r2SCAN gives ordered CdS0.25Se0.5Te0.25 in Pm (-2% (001) biaxial strain) a hole mass (harmonic mean over directions) of 0.275 m_e, an energy relative to the unstrained cell of 5.430 meV/atom and a mean in-plane stress, positive in tension of -1.365 GPa.